First-principles data

With HSE06, we obtain for Hg2In3TiCl6 (space group C2/m) a magnitude of the largest Ti magnetic moment within atomic spheres of 0.84 μB.

With HSE06, we obtain for Ba2Ta3WO12 (space group R-3m) a magnitude of the largest W magnetic moment within atomic spheres of 0.44 μB.

With HSE06, we obtain for K3Tl2CaO6 (space group C2/m, no. 12) a magnitude of the largest O magnetic moment within atomic spheres of 0.26 μB.

Calculations on K2PaF6 (space group P4_2/mnm, no. 136) with HSE06 yield a magnitude of the largest Pa magnetic moment within atomic spheres of 0.79 μB.

With HSE06, we obtain for Ra2Cu3O4Br2 (space group I4/mmm, no. 139) a magnitude of the largest Cu magnetic moment within atomic spheres of 0.72 μB.

Calculations on potassium hexachloromanganate(II) (space group Im-3m, no. 229) with HSE06 yield a magnitude of the largest Mn magnetic moment within atomic spheres of 4.51 μB.

With HSE06, we obtain for KAgMnBr6 (space group P312) a magnitude of the largest Mn magnetic moment within atomic spheres of 4.47 μB, a magnitude of the largest Ag magnetic moment within atomic spheres of 0.45 μB and a magnitude of the largest Br magnetic moment within atomic spheres of 0.17 μB.

With HSE06, we obtain for Ac2FeNpO8 (space group P-1) a magnitude of the largest Fe magnetic moment within atomic spheres of 2.55 μB.

Calculations on ZrVO4 (space group P2_1/c, no. 14) with HSE06 yield a magnitude of the largest V magnetic moment within atomic spheres of 0.82 μB.

With HSE06, we obtain for TaMo2Te4Se2 (space group R3m, no. 160) a magnitude of the largest Ta magnetic moment within atomic spheres of 0.48 μB.

Calculations on BaSrMnWO6 (space group F-43m, no. 216) with HSE06 yield a magnitude of the largest Mn magnetic moment within atomic spheres of 4.21 μB.

With HSE06, we obtain for NiMn3Cl8 (space group C222, no. 21) a magnitude of the largest Mn magnetic moment within atomic spheres of 4.49 μB and a magnitude of the largest Ni magnetic moment within atomic spheres of 1.70 μB.

Calculations on La2Mn2O7 (space group Fd-3m, no. 227) with HSE06 yield a magnitude of the largest Mn magnetic moment within atomic spheres of 2.80 μB.

Calculations on RhVSe4 (space group Pmn2_1, no. 31) with HSE06 yield a magnitude of the largest V magnetic moment within atomic spheres of 1.17 μB and a magnitude of the largest Se magnetic moment within atomic spheres of 0.18 μB.

Calculations on BaCrAsO6 (space group P312, no. 149) with HSE06 yield a magnitude of the largest Cr magnetic moment within atomic spheres of 1.00 μB.

With HSE06, we obtain for Pr2NiCoO6 (space group R-3, no. 148) (remark: 4f moments left out) a magnitude of the largest Ni magnetic moment within atomic spheres of 1.59 μB and a magnitude of the largest Co magnetic moment within atomic spheres of 1.34 μB.

Calculations on Bi12O16F5 (space group P-1, no. 2) with HSE06 yield a magnitude of the largest O magnetic moment within atomic spheres of 0.21 μB and a magnitude of the largest Bi magnetic moment within atomic spheres of 0.13 μB.

Calculations on Na4AcO4 (space group C2/m, no. 12) with HSE06 yield a magnitude of the largest O magnetic moment within atomic spheres of 0.44 μB.

With HSE06, we obtain for NaMn2CrF8 (space group Cmmm, no. 65) a magnitude of the largest Mn magnetic moment within atomic spheres of 4.23 μB and a magnitude of the largest Cr magnetic moment within atomic spheres of 2.47 μB.

With HSE06, we obtain for Sr2TiF7 (space group P2_1/c, no. 14) a magnitude of the largest Ti magnetic moment within atomic spheres of 0.73 μB.

With HSE06, we obtain for K2Zn4Mn2Si4O15 (space group Imm2, no. 44) a magnitude of the largest Mn magnetic moment within atomic spheres of 4.04 μB.

Calculations on MnTa3(PO4)6 (space group P1, no. 1) with HSE06 yield a magnitude of the largest Mn magnetic moment within atomic spheres of 3.34 μB.

Calculations on C22H36CuN6O12 (space group P-1, no. 2) with HSE06 yield a magnitude of the largest Cu magnetic moment within atomic spheres of 0.77 μB.

With HSE06, we obtain for Li2NiTiO4 (space group P2/m) a magnitude of the largest Ni magnetic moment within atomic spheres of 1.69 μB.

With HSE06, we obtain for CsMn(CO3)2 (space group P-1, no. 2) a magnitude of the largest Mn magnetic moment within atomic spheres of 3.39 μB.

With HSE06, we obtain for SrScOsO6 (space group P312, no. 149) a magnitude of the largest Os magnetic moment within atomic spheres of 0.43 μB.

With HSE06, we obtain for Cs3NaV2Br9 (space group C2/m, no. 12) a magnitude of the largest V magnetic moment within atomic spheres of 2.50 μB.

Calculations on NaTl2CrF6 (space group Fm-3m) with HSE06 yield a magnitude of the largest Cr magnetic moment within atomic spheres of 2.44 μB.

Calculations on C32H20Cl4Cu2N2O8 (space group C2/m, no. 12) with HSE06 yield a magnitude of the largest Cu magnetic moment within atomic spheres of 0.76 μB.

With HSE06, we obtain for Mg2Mn3O8 (space group C2/m, no. 12) a magnitude of the largest Mn magnetic moment within atomic spheres of 2.65 μB.

With HSE06, we obtain for Ra2UPuO6 (space group Fm-3m, no. 225) a magnitude of the largest Pu magnetic moment within atomic spheres of 4.32 μB and a magnitude of the largest U magnetic moment within atomic spheres of 0.92 μB.

With HSE06, we obtain for thallium iron trichloride (space group C2/m, no. 12) a magnitude of the largest Fe magnetic moment within atomic spheres of 3.48 μB.